Simulation summary

According to transition-state theory on r²SCAN+rVV10, an individual Mo adatom on Cu(111) in the presence of 0.25 ML of coadsorbed S (remark: not checked against measurements; the added element's arrangement is assumed) has a surface-diffusion hop rate per path, lowest-barrier direction, 25 °C of 5.4e-09 s⁻¹, a surface-diffusion hop rate per path, lowest-barrier direction, 100 °C of 0.00011 s⁻¹, a surface-diffusion hop rate per path, lowest-barrier direction, 250 °C of 8.6 s⁻¹ and a surface-diffusion hop rate per path, lowest-barrier direction, 400 °C of 4500 s⁻¹.
At the transition-state theory on PBEsol with r²SCAN+rVV10's prefactor level, a single Cu adatom on Rh(1 ML, pseudomorphic)/Ru(0001) (remark: not checked against measurements; the added element's arrangement is assumed; only a scale, as the barrier is under 3 kT) shows a surface-diffusion hop rate per path, lowest-barrier direction, 250 °C of 1.7e+11 s⁻¹ and a surface-diffusion hop rate per path, lowest-barrier direction, 400 °C of 2.9e+11 s⁻¹.